Task: estimate the DFT (PBEsol) result for a neutral N vacancy (V_N) (site 4 of 6) in monoclinic AlIn2N3 (space group Cm) (24-atom cell) (remark: doubtful).
Answer: M_tot per cell 0.161 Bohr magnetons and maximum site-projected spin moment 0.010 Bohr magnetons

Task: estimate the PBE+D3(BJ) result for the (110) surface of tetragonal ordered Ga0.5Al0.5N (space group P4/mmm) (4.1 Å film).
Answer: theoretical bandgap 1.22 eV